Simulation summary

Crystal  Space group  System  Functional  Remark  Ionization potential [eV]
PBr7(110) slab  Pnma  top layer a half-occupied layer of Br, then a half-occupied layer of Br, Br, Br, a half-occupied layer of Br, a half-occupied layer of Br and P, from the bulk band edges  HSE06 hybrid DFT  -  6.92
Yb2MgS4  Fd-3m  (110) surface, ending in 0.5 S (out of YbS2) over YbMgS2, from the bulk band edges  r2SCAN meta-GGA  -  6.61
Ag3SbO4(100) slab  P4122  top layer Ag, then Ag and Sb, from the bulk band edges  r2SCAN meta-GGA  -  5.72
Al5C3N(0001) slab  P63/mmc  top layer Al, then C, from the bulk band edges  HSE06 hybrid DFT  -  4.67
wolframite-type ScNbO4(010) slab  P2/c  top layer 2 O, then Sc, from the bulk band edges  HSE06 hybrid DFT  -  8.06
CsVO2(SeO3)  P21  (100) surface, ending in Cs over O, O, half a plane of O, V and Se, from the bulk band edges  r2SCAN meta-GGA  -  6.86
Pb2Ti3O8(110) slab  C2/m  top layer O, then O and Pb, from the bulk band edges  HSE06 hybrid DFT  -  5.48
AuGeP  C2  (001) surface, ending in Ge over Au, from the bulk band edges  r2SCAN meta-GGA  -  4.68
BaNb2O3(PO4)2(0001) slab  R-3c  top layer a half-occupied layer of Ba, then O, from the bulk band edges  HSE06 hybrid DFT  -  6.20
NaInS2(01-12) slab  R-3m  top layer S, then NaIn, from the bulk band edges  r2SCAN meta-GGA  -  6.88
scheelite-type KTcO4(101) slab  -  top layer K, then O, from the bulk band edges  r2SCAN meta-GGA  -  6.94
Cr(BF4)2(10-1) slab  C2/c  top layer F, then F and B, from the bulk band edges  HSE06 hybrid DFT  -  8.13
C2H10F10N2Np2  C2/c  (100) surface, ending in H over F, from the bulk band edges  r2SCAN+rVV10  -  5.15
MgRhF6(01-12) slab  R-3  top layer a half-occupied layer of F, then 2 F and MgRh, from the bulk band edges  r2SCAN meta-GGA  -  8.25
Sr5As2OS  P4/mmm  (101) surface, ending in half a plane of Sr2O over Sr, from the bulk band edges  r2SCAN+rVV10  -  2.53
C2H5CdN3O5S(1-12) slab  P-1  top layer O, then HO, from the bulk band edges  r2SCAN+rVV10  -  7.21
orthorhombic SrHfO3(010) slab  Pnma  top layer O, then Hf, from the bulk band edges  HSE06 hybrid DFT  -  6.69
Pr2Ti2O5S2(001) slab  I4/mmm  top layer S, then Pr, from the bulk band edges  HSE06 hybrid DFT  4f levels left out  6.72
AgPdZr2F11(11-1) slab  C2/m  top layer F, then F, from the bulk band edges  r2SCAN meta-GGA  -  7.53
C22H18CuN10O14S4(10-1) slab  P-1  top layer 2 H (out of OH2), then S, C, O (out of OH2) and C, from the bulk band edges  r2SCAN+rVV10  -  5.65
KNd2CuS4(100) slab  Cmcm  top layer KNd2CuS4, then KNd2CuS4, from the bulk band edges  r2SCAN meta-GGA  4f levels left out  4.41
C13H9MnNO5(110) slab  Imma  top layer H (out of C2H3), then O, H, C (out of 3 C), 2 C (out of C2H3) and C, from the bulk band edges  HSE06 hybrid DFT  -  6.05
Fe2O(SO4)2(11-1) slab  C2/m  top layer O (out of OS), then O, S (out of OS) and O, from the bulk band edges  r2SCAN+U  -  9.55
RbVP2S7(10-1) slab  C2  top layer P, then S, from the bulk band edges  r2SCAN+rVV10  -  5.56